Compound; Space group; System; Method; Theoretical smallest direct gap [eV]
K2Ag2GeS4; Fddd; (001) surface, 15.5 Å film; HSE06; 3.089